First-principles data

hybrid DFT (HSE06) gives In4GaAl3Sb8 [I-4m2] a calculated smallest direct gap of 0.802 eV and a hole mass (harmonic mean over directions) of 0.116 m_e.